Simulation summary

crystal & system & functional & B-Ga bond length of the newly formed bond in the product [Å] \\
\hline
otherwise H-terminated Si(001)-(2×1) & reaction B2H6(g) → BH3* + BH3(g) (dissociative adsorption; one BH3 stays on the Ga atom) at the two atoms of one dimer (bare Si and bare Ga), 2.36 nm² cell & r2SCAN+rVV10 & 2.29 \\